crystal; system; functional; remark; shortest Ti–Ti bond [angstrom]; Ti-Ti bond length (max) [angstrom]; Ti–F(ads) bond length [angstrom]; Ti–O(ads) bond length [angstrom]; shortest Ti–C bond length to the adsorbate [angstrom]; distance from Ti to its farthest bonded C neighbour in the adsorbate [angstrom]
clean Ti(0001); "surface Ti atom (bonded to 9 Ti, and to F, O and 2 C of the adsorbate; 0.1 Å above the adsorbate-free surface's top heavy atom) beside reacted hexafluoroacetylacetone (enol) (split into C5HF4O2 (on Ti), 2 × F (on Ti) and H (on Ti)), θ = 0.84 nm⁻²"; r²SCAN+rVV10; other products may be lower; 2.81; 2.99; 2.16; 2.17; 2.42; 2.46